## tetragonal FeIr6Rh in No. 123, Ir-193 Mossbauer data
r2SCAN meta-GGA results
mean isomer shift δ with respect to metallic iridium: 0.30 mm/s